Simulation summary

RPBE//r2SCAN+rVV10 run on α-cristobalite SiO2(101) surface with a single-silanol density of 4.9 nm⁻², reaction O-H* + SiCl4 → O-SiCl3* + HCl (first ligand exchange), surface supercell of 1.63 nm² (remark: r2SCAN+rVV10 missed its lab check on barriers) finished: E_a (relative to the adsorbed state) = 1.13 eV, saddle-point energy relative to the separated reactants = 1.38 eV, activation energy of the reverse reaction starting from the adsorbed products = 1.54 eV, overall reaction barrier, maximum energy rise from any state to a subsequent state, including product desorption = 1.38 eV